First-principles data

InSbTe2 in P21/m
functional: r2SCAN+rVV10
density: 6.52 g/cm³

HfRh3Ga2 intermetallic in P-3m1
functional: r2SCAN
remark: elastically unstable
density: 11.8 g/cm³

Co5Pt in Cm
functional: r2SCAN
density: 11.7 g/cm³

YPd4Cu2Ga in R-3m
functional: r2SCAN
remark: elastically unstable
density: 9.58 g/cm³

Ca2In17 intermetallic in R-3m
functional: r2SCAN
density: 6.57 g/cm³

MgZn4Ga5 intermetallic in C2/m
functional: r2SCAN
remark: elastically unstable
density: 5.91 g/cm³

lanthanum chromium nitride LaCrN3 in C2/c
functional: r2SCAN
density: 5.21 g/cm³

Rb2Si2O5 in C2/c
functional: r2SCAN
density: 3.24 g/cm³
measured: Rb2Si2O5 (amorphous): density = 3.275 g/cm³

strontium rhodium platinum antimonide Sr2RhPt3Sb4 in P-4m2
functional: r2SCAN
density: 9.69 g/cm³

Pd3Bi2 intermetallic in Ibam
functional: r2SCAN
remark: elastically unstable
density: 11.9 g/cm³

Sr2CaPd4Sn3 intermetallic in P-4m2
functional: r2SCAN
density: 6.88 g/cm³

barium rhodium bismuth antimonide BaRh2BiSb in P21/m
functional: r2SCAN
density: 9.28 g/cm³

bcc Hf
functional: r2SCAN
remark: elastically unstable
density: 13.4 g/cm³
measured: density = 12.61 g/cm³ (bcc, 2273 K)

copper zinc antimonide Cu5ZnSb in P4/mmm
functional: r2SCAN
density: 8.44 g/cm³

Sr5(AsO4)3(O2) in P63/m
functional: r2SCAN
density: 4.55 g/cm³

silver zirconium fluoride AgZr2F11 in Ibam
functional: r2SCAN
density: 3.99 g/cm³